DFT results

Crystal & Case & Theory & Remark & Minimum Rh-Rh interatomic distance in the cluster [Å] & d_min to surface O [Å] & Total Bader charge of the cluster [e] & net spin magnetisation of the cluster by Hirshfeld partitioning [μB] & Adhesion energy relative to the free cluster frozen in its supported geometry (positive = bound) [eV] \\
\hline
cluster of 5 rhodium atoms on the bare La2O3(0001) surface, hexagonal polymorph & most stable horizontal arrangement & r²SCAN+rVV10 & - & 2.44 & 2.04 & -0.13 & 6.7 & 6.86 \\
supported Rh_6 cluster on bare m-WO3(001) & most stable horizontal arrangement & r²SCAN+rVV10 & may include a change of the surface itself; the flat form isn't level & 2.40 & 1.91 & 1.75 & 1.8 & 6.68 \\